DFT results

| Formula | Space group | Case | Theory | Remark | Result |
|---|---|---|---|---|---|
| BN | F-43m | Y on B's site | DD-RSH-CAM | not converged with the cell's size | spectral width of the emission at T = 300 K (e⁻ capture, initial q = +1) 0.71 eV |
| individual Zn atom on a free-standing 1H-MoSe₂ membrane with a defect cut from its upper face by removing one Mo and three Se atoms bonded to it | - | - | r²SCAN+rVV10 | this method missed its lab check | maximum binding energy over all sites, relative to the free atom (positive = bound) 1.87 eV; ΔETS for atom permeation, referenced to the gas-phase atom -1.69 eV; lowest-energy-site energy with respect to bulk zinc -0.19 eV; transition-state energy of through-layer migration, bulk zinc as reference 0.00 eV; energy relative to an adatom on the pristine sheet at its deepest site -1.67 eV; transition-state energy of through-layer migration, adatom on the pristine layer as reference -1.49 eV |
| LiNi2Si | Fm-3m | r2SCAN structure | r²SCAN + Boltzmann transport with a constant mean free path | this method missed its lab check; the bands' parts of the mean Hall coefficient nearly cancel, so unequal scattering could change even its sign | ordinary Hall coefficient for ωcτ ≪ 1 at 295 K (RH < 0 for electrons) 0.114 ×10⁻¹⁰ m³/C |
| OSG network (SiCOH) of composition Si₃₂C₁₆O₄₈H₃₂ whose bridging units are 25% CH₂ | - | reaction Si-O + HF → Si-F + H-O of one molecule with one Si-O bond, single typical site: bond length 1.63 Å, Si under attack with 4 O neighbors, departing O with 2 Si neighbors and a bond angle of 128° | transition-state theory on r²SCAN+rVV10 | not checked against measurements; the glass is a bond-switching model; no tunnelling or back reaction | log10 of the pre-exponential factor in s⁻¹ at 900 °C, including the zero-point contribution 12.3 |